Relaxed structures from a DFT study of the P vacancy at the In core of the perfect 60° dislocation in InP (F-43m)

They can include metastable forms and reference structures, such as a clean host or a free molecule. Learned potentials proposed many of the starting structures, and made any amorphous part.

The defect in the dipole's cell (In288P287, charge +1), relaxed in r2SCAN:
575
Lattice="19.6787 -20.5315 -0.9592 23.5939 20.5315 0.4259 0 0 16.707" pbc="T T T"
P 23.937 -3.85 -0.056
In 19.048 -2.984 -0.064
P 16.707 -3.886 0.04
In 26.347 -2.994 -0.05
P 21.714 -7.258 0.126
P 29.1 -7.191 0.146
In 24.12 -6.412 0.096
P 31.582 -3.57 0.099
P 21.52 -17.529 0.209
In 23.98 -16.655 0.203
P 24.145 -14.088 0.225
In 26.592 -13.256 0.233
P 26.659 -10.669 0.199
In 21.78 -9.819 0.201
In 29.098 -9.805 0.231
In 16.901 -6.424 0.207
In 31.525 -6.227 0.204
P 11.416 -0.633 0.239
In 16.81 -16.678 0.268
P 16.95 -14.124 0.335
In 19.347 -13.24 0.261
P 19.379 -10.684 0.26
In 14.608 -9.849 0.392
P 14.543 -7.32 0.406
In 34.209 -2.893 0.418
P 12.222 -10.708 0.524
In 12.058 -3.087 0.453
In 9.82 -6.615 0.638
P 42.14 -0.463 0.583
In 37.475 0.433 0.621
P 35 -0.416 0.698
P 7.404 -7.33 0.759
P 9.798 -4.128 0.799
P 38.004 2.954 0.77
In 5.356 -2.929 0.928
In 33.447 4.073 0.937
In 35.853 7.308 0.884
P 33.433 6.579 0.993
P 6.038 -0.444 1.139
In 1.321 0.471 1.104
P 31.088 3.191 1.062
In 31.01 10.687 1.091
In 8.571 0.386 1.163
P 9.215 2.899 1.195
In 28.658 7.357 1.163
P 28.611 9.879 1.183
In 11.794 3.603 1.281
In 26.449 3.878 1.348
P 11.777 6.252 1.262
P 26.309 6.423 1.288
In 14.186 7.206 1.331
P 14.22 9.823 1.272
In 23.886 10.702 1.281
P 16.733 13.255 1.338
P 23.952 13.254 1.341
In 26.347 14.157 1.29
P 16.855 2.949 1.448
P 19.118 6.383 1.393
In 21.517 7.249 1.373
P 21.491 9.811 1.373
In 16.65 10.675 1.355
In 19.176 14.095 1.379
P 19.406 16.654 1.439
P 26.543 16.704 1.39
In 21.864 17.551 1.438
P 14.921 -0.56 1.468
P 24.108 2.959 1.469
In 19.258 3.815 1.479
In 17.26 0.395 1.636
P 22.163 -0.468 1.727
P 29.322 -0.417 1.711
In 24.525 0.423 1.713
P 20.281 -3.853 2.045
In 22.663 -2.997 2.006
In 31.422 0.866 2.016
P 27.684 -3.804 2.074
In 15.497 -3.011 2.111
In 30.123 -2.893 2.121
P 25.379 -7.245 2.196
In 20.486 -6.406 2.208
In 27.801 -6.383 2.215
P 17.939 -17.566 2.347
In 20.36 -16.656 2.303
P 20.527 -14.098 2.345
In 22.945 -13.231 2.314
P 22.997 -10.665 2.291
P 30.31 -10.721 2.334
In 25.42 -9.82 2.277
P 18.106 -7.277 2.295
P 32.744 -7.164 2.317
In 15.804 -13.232 2.433
In 18.184 -9.824 2.351
P 15.798 -10.695 2.469
In 13.355 -6.482 2.51
In 35.214 -6.393 2.47
P 13.217 -3.961 2.521
P 35.4 -3.815 2.514
In 11.036 -9.908 2.636
In 37.919 -3.003 2.58
P 11.007 -7.401 2.71
P 38.569 -0.494 2.702
In 41.019 0.438 2.676
In 34.047 0.688 2.824
In 6.284 -6.436 2.867
In 8.773 -3.172 2.916
In 36.951 3.925 2.868
P 6.371 -3.904 2.996
P 34.556 3.169 3.002
P 37.009 6.451 2.957
In 32.255 7.381 3.1
P 2.447 -0.423 3.189
In 4.919 0.468 3.224
P 5.484 2.997 3.25
In 29.916 4.054 3.164
P 29.862 6.562 3.24
P 32.2 9.892 3.174
P 9.524 -0.731 3.282
In 7.995 3.799 3.279
P 8.114 6.386 3.286
In 10.579 7.189 3.34
In 27.451 10.733 3.289
In 13.557 0.253 3.432
P 13.139 2.838 3.392
P 27.646 3.012 3.443
P 15.456 6.368 3.432
In 25.118 7.285 3.38
P 17.881 9.806 3.444
P 25.076 9.831 3.352
In 13.044 10.744 3.363
P 27.479 13.268 3.365
In 22.793 14.118 3.446
In 15.551 3.779 3.503
In 22.891 3.84 3.541
P 22.74 6.397 3.459
In 17.874 7.23 3.469
In 20.291 10.674 3.482
P 20.376 13.233 3.459
P 23.012 16.673 3.516
In 25.433 17.597 3.491
P 20.516 2.963 3.583
P 18.542 -0.461 3.766
P 25.763 -0.473 3.833
In 20.914 0.416 3.78
In 28.08 0.5 3.761
P 23.936 -3.849 4.12
In 19.05 -2.981 4.113
In 26.346 -2.993 4.125
P 16.709 -3.883 4.217
P 21.713 -7.257 4.303
P 29.098 -7.188 4.32
In 24.119 -6.411 4.272
P 31.58 -3.566 4.272
P 21.52 -17.529 4.386
In 16.81 -16.676 4.444
In 23.98 -16.655 4.381
P 24.144 -14.088 4.402
In 26.591 -13.256 4.409
In 19.346 -13.239 4.438
P 19.377 -10.683 4.436
P 26.654 -10.668 4.372
In 21.779 -9.818 4.377
In 29.09 -9.803 4.4
In 16.904 -6.422 4.384
In 31.522 -6.222 4.375
P 11.418 -0.631 4.415
P 16.949 -14.123 4.511
In 14.616 -9.847 4.572
P 14.546 -7.318 4.584
In 12.057 -3.086 4.631
In 34.206 -2.887 4.588
P 12.234 -10.71 4.707
In 9.818 -6.616 4.816
P 42.14 -0.458 4.758
In 37.473 0.44 4.791
P 7.4 -7.33 4.94
P 34.999 -0.41 4.87
P 38.003 2.959 4.943
P 9.797 -4.128 4.977
In 5.357 -2.929 5.103
In 33.449 4.07 5.114
In 35.856 7.306 5.062
P 31.091 3.185 5.239
P 33.437 6.575 5.172
P 6.041 -0.445 5.316
In 8.573 0.389 5.339
In 1.322 0.471 5.281
In 28.659 7.36 5.342
In 30.993 10.687 5.282
P 9.221 2.903 5.372
P 11.791 6.261 5.439
P 28.586 9.882 5.386
In 23.904 10.682 5.446
In 11.801 3.61 5.458
In 26.455 3.879 5.529
P 26.31 6.424 5.468
In 14.202 7.221 5.506
In 21.506 7.277 5.52
P 14.286 9.835 5.469
P 23.949 13.246 5.525
P 16.746 13.255 5.525
In 26.337 14.157 5.462
P 14.922 -0.557 5.645
P 16.859 2.953 5.622
P 24.115 2.953 5.633
In 19.261 3.82 5.649
P 19.121 6.387 5.563
P 21.504 9.827 5.58
In 16.752 10.674 5.575
In 19.194 14.068 5.562
P 19.414 16.638 5.624
P 26.544 16.704 5.565
In 21.863 17.557 5.609
In 17.261 0.398 5.811
P 22.164 -0.466 5.903
P 29.322 -0.419 5.888
In 24.529 0.415 5.888
P 20.282 -3.852 6.221
P 27.683 -3.804 6.25
In 22.664 -2.996 6.183
In 31.424 0.861 6.195
In 15.497 -3.008 6.287
In 30.122 -2.894 6.297
P 25.379 -7.244 6.372
In 20.487 -6.404 6.385
In 27.8 -6.383 6.39
P 17.938 -17.565 6.524
In 20.359 -16.655 6.479
P 20.526 -14.098 6.521
In 22.944 -13.231 6.49
P 22.996 -10.665 6.467
P 30.297 -10.721 6.5
In 18.187 -9.823 6.53
In 25.419 -9.819 6.452
P 18.108 -7.276 6.473
P 32.738 -7.159 6.487
In 15.806 -13.232 6.611
P 15.803 -10.695 6.648
In 35.205 -6.379 6.635
In 13.356 -6.481 6.686
P 13.217 -3.96 6.698
P 35.396 -3.803 6.685
In 37.914 -2.986 6.743
In 11.038 -9.908 6.813
P 11.007 -7.401 6.887
P 38.565 -0.482 6.873
In 41.018 0.439 6.852
In 6.273 -6.44 7.045
In 34.049 0.686 7.001
In 36.952 3.924 7.045
In 8.769 -3.174 7.094
P 37.012 6.45 7.135
P 6.366 -3.907 7.174
P 34.558 3.167 7.18
In 29.92 4.049 7.341
In 32.257 7.378 7.277
P 2.45 -0.421 7.366
In 4.922 0.466 7.401
P 5.485 2.996 7.427
P 29.865 6.557 7.416
P 32.202 9.889 7.35
P 9.523 -0.731 7.457
In 7.996 3.799 7.455
P 8.114 6.385 7.461
In 10.578 7.189 7.511
In 13.023 10.748 7.51
In 27.397 10.732 7.491
P 27.465 13.264 7.54
In 13.559 0.26 7.608
P 13.149 2.848 7.569
P 27.648 3.01 7.622
P 15.479 6.388 7.609
P 22.762 6.384 7.589
In 17.89 7.282 7.622
In 25.143 7.305 7.563
P 25.003 9.84 7.577
In 22.787 14.153 7.62
In 15.562 3.793 7.673
In 22.908 3.8 7.712
P 18.078 9.847 7.676
P 20.401 13.21 7.65
P 23.017 16.695 7.69
In 25.44 17.601 7.666
P 20.518 2.964 7.758
P 18.543 -0.46 7.942
In 28.081 0.497 7.939
In 20.624 10.634 7.888
P 25.764 -0.474 8.012
In 20.916 0.411 7.957
P 23.937 -3.85 8.296
In 19.051 -2.981 8.29
In 26.347 -2.995 8.303
In 24.12 -6.412 8.449
P 16.709 -3.882 8.394
P 31.579 -3.566 8.449
P 26.653 -10.669 8.548
P 21.714 -7.257 8.48
P 29.097 -7.188 8.496
In 31.52 -6.221 8.549
P 21.52 -17.528 8.563
In 16.81 -16.676 8.622
In 23.979 -16.655 8.556
P 24.144 -14.087 8.577
In 26.59 -13.256 8.584
In 19.347 -13.239 8.615
P 19.38 -10.683 8.614
In 21.78 -9.818 8.555
In 29.089 -9.803 8.573
In 16.905 -6.421 8.561
P 11.418 -0.627 8.591
P 16.95 -14.123 8.689
In 14.617 -9.847 8.749
P 14.547 -7.318 8.761
In 12.057 -3.083 8.806
In 34.203 -2.886 8.764
P 12.235 -10.71 8.884
P 42.139 -0.456 8.936
In 9.816 -6.616 8.992
P 34.999 -0.411 9.049
In 37.473 0.441 8.969
P 7.398 -7.331 9.114
P 38.004 2.959 9.121
P 9.797 -4.127 9.153
In 35.857 7.306 9.239
In 5.342 -2.943 9.281
In 33.451 4.068 9.291
P 33.439 6.573 9.349
P 31.093 3.184 9.417
P 6.037 -0.456 9.493
In 8.57 0.383 9.516
In 1.321 0.473 9.457
P 9.219 2.899 9.548
In 28.661 7.351 9.518
P 28.589 9.873 9.546
In 23.454 10.63 9.508
In 30.993 10.686 9.453
In 11.798 3.607 9.633
P 11.786 6.258 9.612
P 26.309 6.419 9.648
P 14.24 9.832 9.612
In 16.672 10.685 9.644
In 26.308 14.122 9.637
In 26.455 3.874 9.706
P 19.089 6.394 9.744
In 21.539 6.894 9.712
In 14.196 7.216 9.673
P 23.906 13.188 9.678
P 16.73 13.264 9.687
In 19.165 14.112 9.686
P 26.526 16.678 9.74
P 14.922 -0.554 9.822
P 16.854 2.956 9.8
P 24.113 2.953 9.823
In 19.262 3.788 9.834
P 19.406 16.665 9.79
In 21.865 17.56 9.786
In 17.264 0.394 9.989
P 22.165 -0.469 10.08
P 29.323 -0.42 10.067
In 24.53 0.412 10.068
P 20.283 -3.853 10.398
P 27.684 -3.805 10.428
In 22.665 -2.999 10.36
In 31.424 0.86 10.376
P 25.379 -7.245 10.549
In 15.498 -3.008 10.464
In 30.122 -2.895 10.475
P 22.997 -10.665 10.645
In 25.42 -9.82 10.629
P 18.108 -7.277 10.649
In 20.488 -6.406 10.562
In 27.801 -6.384 10.567
P 17.938 -17.565 10.702
In 20.359 -16.656 10.657
P 20.526 -14.098 10.698
In 22.945 -13.231 10.666
P 30.295 -10.722 10.674
In 18.188 -9.824 10.707
P 32.735 -7.158 10.663
In 15.806 -13.233 10.788
P 15.804 -10.695 10.825
In 35.201 -6.381 10.811
In 13.355 -6.48 10.862
P 13.217 -3.959 10.872
P 35.392 -3.805 10.862
In 37.906 -2.985 10.92
In 11.036 -9.908 10.988
In 41.017 0.44 11.031
P 11.006 -7.401 11.061
P 38.564 -0.482 11.052
In 6.262 -6.449 11.216
In 34.049 0.685 11.18
In 36.953 3.923 11.223
In 8.762 -3.179 11.269
P 37.012 6.449 11.313
P 6.359 -3.914 11.35
P 34.559 3.166 11.358
P 2.447 -0.426 11.54
In 29.92 4.05 11.518
In 32.256 7.377 11.452
P 32.199 9.888 11.522
P 9.518 -0.736 11.635
In 4.919 0.465 11.574
P 5.484 2.995 11.601
In 7.994 3.798 11.63
P 8.113 6.384 11.636
P 29.864 6.557 11.595
P 24.886 9.856 11.585
In 27.319 10.724 11.589
P 13.138 2.837 11.745
In 10.576 7.187 11.687
In 25.122 7.321 11.723
In 13.019 10.751 11.683
P 27.45 13.256 11.714
In 13.553 0.25 11.786
P 27.649 3.01 11.8
P 15.453 6.367 11.783
P 22.752 6.384 11.85
P 17.842 9.792 11.771
P 20.368 13.284 11.795
In 22.818 14.122 11.775
In 25.434 17.594 11.838
P 20.516 2.958 11.942
In 15.549 3.774 11.863
In 22.904 3.796 11.91
In 17.871 7.209 11.859
P 23.009 16.675 11.865
P 18.542 -0.463 12.121
In 20.916 0.405 12.135
In 28.081 0.496 12.118
In 20.128 10.8 12.052
P 25.764 -0.475 12.191
P 23.937 -3.851 12.474
In 19.05 -2.984 12.467
In 26.348 -2.996 12.481
In 24.12 -6.413 12.626
P 16.708 -3.884 12.57
P 31.579 -3.568 12.627
P 21.52 -17.531 12.738
In 23.979 -16.656 12.732
P 26.654 -10.67 12.725
In 21.782 -9.819 12.733
P 21.714 -7.258 12.657
P 29.097 -7.19 12.674
In 16.904 -6.423 12.737
In 31.52 -6.224 12.73
In 16.81 -16.676 12.8
P 24.144 -14.089 12.754
In 26.59 -13.257 12.76
In 19.347 -13.239 12.793
P 19.38 -10.684 12.792
In 29.089 -9.804 12.751
P 11.413 -0.635 12.767
P 16.95 -14.123 12.866
In 14.616 -9.848 12.925
P 14.545 -7.319 12.936
In 34.203 -2.888 12.945
In 12.053 -3.09 12.982
P 12.234 -10.712 13.059
P 42.14 -0.462 13.111
In 37.472 0.44 13.148
In 9.81 -6.62 13.165
P 34.999 -0.413 13.227
P 7.391 -7.334 13.286
P 9.792 -4.132 13.328
P 38.003 2.958 13.3
In 35.856 7.304 13.416
In 5.353 -2.931 13.458
In 33.451 4.068 13.469
P 33.438 6.573 13.525
In 1.322 0.469 13.632
P 31.092 3.184 13.594
In 30.957 10.684 13.605
P 6.037 -0.447 13.669
In 8.57 0.385 13.693
P 9.215 2.899 13.724
In 28.649 7.363 13.689
P 28.538 9.885 13.671
In 11.794 3.602 13.812
P 11.777 6.252 13.789
P 26.295 6.435 13.809
P 14.211 9.822 13.793
In 23.904 10.701 13.786
In 26.341 14.158 13.822
In 26.449 3.886 13.875
P 19.101 6.366 13.941
In 14.187 7.202 13.86
In 21.487 7.226 13.921
P 21.503 9.796 13.895
In 16.631 10.681 13.892
P 16.727 13.259 13.864
P 23.945 13.252 13.871
In 19.161 14.117 13.924
P 26.539 16.704 13.919
P 14.917 -0.564 13.998
P 16.85 2.943 13.979
P 24.114 2.954 14.011
In 19.256 3.794 14.017
P 19.404 16.667 13.965
In 21.869 17.552 13.966
P 29.324 -0.421 14.244
In 17.257 0.389 14.167
In 24.529 0.414 14.246
P 22.164 -0.469 14.258
In 22.664 -2.998 14.537
P 20.282 -3.854 14.575
P 27.684 -3.806 14.606
In 15.495 -3.014 14.64
In 31.424 0.86 14.553
P 25.38 -7.246 14.727
In 20.487 -6.406 14.739
In 27.802 -6.385 14.747
In 30.124 -2.897 14.654
In 20.36 -16.657 14.833
In 22.946 -13.232 14.844
P 23 -10.666 14.822
In 25.424 -9.821 14.809
P 18.107 -7.277 14.826
P 32.736 -7.162 14.843
P 17.939 -17.568 14.878
P 20.527 -14.099 14.875
P 30.289 -10.725 14.855
In 18.186 -9.824 14.884
In 15.804 -13.233 14.965
P 15.801 -10.695 15.002
In 13.352 -6.484 15.038
In 35.203 -6.386 14.998
P 13.213 -3.964 15.049
P 35.395 -3.81 15.04
In 37.91 -2.989 15.106
In 11.023 -9.91 15.155
P 11.002 -7.403 15.235
P 38.566 -0.485 15.229
In 41.02 0.435 15.207
In 6.28 -6.438 15.397
In 8.771 -3.175 15.446
In 34.049 0.684 15.359
In 36.952 3.921 15.402
P 6.368 -3.905 15.527
P 34.557 3.165 15.536
P 37.01 6.448 15.491
In 32.251 7.381 15.625
P 2.446 -0.424 15.719
In 29.915 4.054 15.691
P 32.182 9.892 15.677
P 9.522 -0.733 15.812
In 4.917 0.466 15.753
P 5.482 2.996 15.779
In 7.992 3.797 15.808
P 8.11 6.383 15.814
P 29.857 6.563 15.763
In 27.436 10.729 15.814
P 13.136 2.835 15.922
In 10.574 7.184 15.867
In 25.114 7.285 15.912
P 25.054 9.833 15.883
In 13.011 10.746 15.877
P 27.475 13.265 15.894
In 13.555 0.25 15.963
P 27.643 3.015 15.97
In 15.548 3.772 16.038
P 15.447 6.363 15.965
P 22.735 6.395 15.992
In 17.86 7.227 16.019
P 17.863 9.805 15.969
In 20.274 10.672 16.009
P 20.367 13.232 15.987
In 22.785 14.121 15.972
P 23.01 16.673 16.047
In 25.433 17.596 16.021
P 20.516 2.957 16.119
In 22.891 3.835 16.081
P 18.541 -0.464 16.297
In 20.914 0.411 16.312
In 28.078 0.501 16.291
P 25.763 -0.473 16.369
